First-principles data

| Formula | Case | Functional | Remark | Shortest Ru–Al bond [angstrom] | Maximum Ru–Al bond length [angstrom] | Lower end of the Ru–Ru bond-length range [angstrom] | Longest Ru–Ru bond length [angstrom] | r(Ru_surf–C_ads) [angstrom] |
|---|---|---|---|---|---|---|---|---|
| clean RuAl(110) | surface Ru atom (bonded to 6 Al and 4 Ru, and to C of the adsorbate; 0.1 Å above the adsorbate-free surface's top heavy atom; one of 2 alike) beside reacted Co(CO)3(NO) (split into C2CoNO3 (on Al and Ru) and CO (on Ru)), coverage 1.00 × 10¹⁴ cm⁻² | r²SCAN+rVV10 | other products may be lower | 2.59 | 2.70 | 2.90 | 3.05 | 1.97 |